crystal; method; remark; maximum binding energy over all sites, relative to the free atom (positive = bound) [eV]; energy of the transition state for crossing the sheet, with the free atom as zero [eV]; energy at the most stable site relative to an adatom on the pristine sheet [eV]; transition-state energy of through-layer migration, adatom on the pristine layer as reference [eV]
one K atom on suspended single-layer 1H-MoTe₂ with one O substituting for Te on the upper side; HSE06+rVV10 on r²SCAN+rVV10 geometries; the same calculation in r2SCAN+rVV10 missed its lab check; 2.53; 2.47; -0.97; 4.04
one Na atom on free-standing monolayer 1H-WSe2 with a vacancy of one W and three of its Se neighbours (cut from the upper face); RPBE on r²SCAN+rVV10 geometries; the same calculation in r2SCAN+rVV10 missed its lab check; 1.81; -0.72; -1.64; -0.54